| formula | symmetry | case | method | frequency ω at which the normalized cumulative κ$_L$ of 100 nm grains reaches 50% [cm⁻¹] | frequency ω at which the normalized cumulative κ$_L$ of 100 nm grains reaches 90% [cm⁻¹] |
|---|---|---|---|---|---|
| ZnCaBaSb$_2$ | Cmc2$_1$ | 600 K | r2SCAN+rVV10 | 51 | 119 |
| Sn$_3$Ca$_9$N$_2$ | P$\bar{3}$m1 | 300 K | r²SCAN | 60 | 157 |
| ZrSr$_4$N$_4$ | P$\bar{1}$ | 600 K | r²SCAN | 55 | 190 |
| PdMnAgO$_4$ | Imma | 300 K | r2SCAN+U | 100 | 321 |
| ZnCd$_2$MgO$_4$ | Imma | 300 K | r²SCAN | 74 | 258 |
| Sr$_2$NiMoO$_6$ (strontium nickel molybdate) | I4/m | 600 K | r2SCAN+U | 111 | 375 |
| CuInSeS | I212121 | at 300 K | r²SCAN | 41 | 83 |
| 2H-NbLiS$_2$ | P6$_3$/mmc | 300 K | r²SCAN | 142 | 184 |
| MgCr5Se8 | F-43m | at 300 K | r²SCAN | 50 | 129 |
| Ga2TeSe4 | I4/m | at 600 K | r2SCAN+rVV10 | 47 | 131 |
| In$_3$MnMg$_2$S$_8$ | C2/m | 600 K | r²SCAN | 48 | 169 |
| spinel MnCr2S4 | Fd-3m | at 600 K | r²SCAN | 79 | 193 |
| HgZnTe2 | Cm | at 300 K | r2SCAN+rVV10 | 38 | 81 |
| As$_2$Te$_5$ | C2/m | 300 K | r2SCAN+rVV10 | 44 | 133 |
| Ga$_2$InN$_3$ | Cmc2$_1$ | 300 K | r²SCAN | 132 | 230 |
| VCdO$_3$Cl | Pnma | 300 K | r²SCAN | 85 | 528 |
| SnMnCuS$_4$ | Imma | 300 K | r²SCAN | 55 | 152 |
| Li$_6$UO$_6$ (hexalithium uranate) | R$\bar{3}$m | 600 K | r²SCAN | 78 | 259 |
| BaVN2 | Cmce | at 600 K | r²SCAN | 85 | 382 |
| La3BeSbS7 | P63 | at 600 K | r²SCAN | 34 | 103 |
| YScSe3 | Pnma | at 300 K | r²SCAN | 60 | 183 |
| BiGa2S4 | P4/nnc | at 300 K | r²SCAN | 57 | 127 |
| scheelite yttrium lithium fluoride | - | 600 K | r²SCAN | 71 | 267 |
| AgYSe$_2$ | P2$_1$2$_1$2$_1$ | 300 K | r²SCAN | 30 | 153 |
| Ga$_2$MnMgO$_6$ | R3 | 600 K | r2SCAN+U | 101 | 261 |
| Cr$_4$CoAgSe$_8$ | F$\bar{4}$3m | 300 K | r²SCAN | 48 | 127 |
| BaGeB$_2$S$_6$ | P1 | 600 K | r²SCAN | 50 | 232 |
| BaPtV₂O₈ | #147 | at a temperature of 300 K | r²SCAN | 61 | 345 |
| MoWTe$_3$Se | P3m1 | 300 K | r2SCAN+rVV10 | 67 | 105 |
| LaPN$_2$ | C2/c | 300 K | r²SCAN | 68 | 210 |
| SiS2 | Pna21 | at 600 K | r²SCAN | 71 | 231 |
| NbGaCa$_2$O$_6$ | P2$_1$/c | 300 K | r²SCAN | 99 | 282 |